CH2CHCHCH/Rh(100) by rev-vdW-DF2 => d(C_ads–Rh_surf), shortest 2.01 angstrom, d(C–H) in the adsorbate 1.10 angstrom, maximum C-C bond length within the adsorbate 1.46 angstrom